Calculated properties

According to HSE06 hybrid DFT, SnCdPb2Se4 in R3m has a calculated band gap of 0.68 eV.
According to DFT-LDA, ordered Ga0.4Sc0.6N in C2/m (remark: doubtful: it includes the strain energy of another functional's geometry) has an energy of formation of -1.70 eV/atom.